With DFT-PBE, we obtain for a two-dimensional structure of Mo3S4Te2 (uniaxial Δa/a_0 = +0.8%, with a the shortest lattice vector) (remark: doubtful) an electron affinity χ of 3.34 eV.
With AM05, we obtain for a sheet of BiSbS3 an electron affinity χ of 5.00 eV.
Calculations on a two-dimensional structure of AuI with hybrid DFT (HSE06) yield an electron affinity χ of 2.61 eV.
With DFT-PBE, we obtain for a two-dimensional structure of BiInSe3 an electron affinity χ of 5.99 eV.
With DFT (r2SCAN), we obtain for a two-dimensional structure of CdSeMoO6 an electron affinity χ of 5.11 eV.
Calculations on a sheet of Hf2S2SeTe with DFT-PBE yield an electron affinity χ of 4.82 eV.
Calculations on a two-dimensional structure of ScBiSb2S6 with DFT (r2SCAN) (remark: doubtful) yield an electron affinity χ of 5.04 eV.
With PBE0@PBE, we obtain for a two-dimensional structure of Bi5SbSeTe8 (uniaxial Δa/a_0 = -0.75%, with a the shortest lattice vector) an electron affinity χ of 3.99 eV.
Calculations on a two-dimensional structure of GeSb2Te4 with PBE0@PBE (remark: doubtful) yield an electron affinity χ of 4.34 eV.
Calculations on a two-dimensional structure of PbCl2 with optB88-vdW yield an electron affinity χ of 4.59 eV.
Calculations on a sheet of BiSbSe2Te with PBE+D3(BJ) yield an electron affinity χ of 4.65 eV.
With PBE+D3(BJ), we obtain for a two-dimensional structure of Al4Se3S (remark: doubtful) an electron affinity χ of 4.06 eV.
With DFT-PBEsol, we obtain for a sheet of BiPS3 an electron affinity χ of 4.87 eV.
Calculations on a sheet of MnF2 with DFT (r2SCAN) yield an electron affinity χ of 3.05 eV.
Calculations on a two-dimensional structure of Pt3GeSe4 with HSE06@PBE (remark: doubtful: the step to a band edge, which was taken from another method's bands, may not hold here) yield an electron affinity χ of 5.26 eV.
Calculations on a sheet of WS2 (+1% uniaxial strain in its plane, at right angles to a shortest lattice vector) with DFT-PBEsol yield an electron affinity χ of 3.84 eV.
With PBE0@PBE, we obtain for a two-dimensional structure of MoTe2 an electron affinity χ of 3.03 eV.
Calculations on a sheet of Hf2TiS6 (+1.5% biaxial strain in its plane) with DFT-PBE yield an electron affinity χ of 5.83 eV.
Calculations on a sheet of Ga3TeSeS with DFT-PBEsol yield an electron affinity χ of 3.95 eV.
Calculations on a two-dimensional structure of WMo2S6 (both in-plane lattice constants changed by +2.4%) with revPBE yield an electron affinity χ of 4.31 eV.
Calculations on a sheet of MgI2 with DFT-PBEsol yield an electron affinity χ of 2.73 eV.
Calculations on a two-dimensional structure of SnSSe with DFT (r2SCAN) (remark: doubtful) yield an electron affinity χ of 5.43 eV.
Calculations on a sheet of HfS3 with HSEsol yield an electron affinity χ of 4.67 eV.
Calculations on a two-dimensional structure of As4S3Se3 with HSE06@PBE (remark: doubtful) yield an electron affinity χ of 4.50 eV.